Within PBE0-D3(BJ)/SMD//B3LYP-D4 with no outer waters, the aqueous equilibrium [Cr(H2O)6]³⁺ + C3H4N2 ⇌ [Cr(C3H4N2)(H2O)5]³⁺ + H2O (ligand, in any protonation state: imidazole) (remark: the same calculation in ωB97M-V/SMD missed its lab check; the method's mean absolute error on like measurements is 8.8 log units) is found to have a log stability constant (log₁₀ K) at 25 °C of 7.5.
the ligand substitution [Fe(H2O)6]²⁺ + NO3⁻ ⇄ [Fe(NO3)(H2O)5]⁺ + H2O in aqueous medium (ligand, in any protonation state: nitrate) was studied in PBE0-D3(BJ)/SMD//B3LYP-D4 with 12 explicit outer waters (remark: the same calculation in ωB97M-V/SMD missed its lab check; the method's mean absolute error on like measurements is 2.2 log units), where its log stability constant (log₁₀ K) at 25 °C equals -0.9.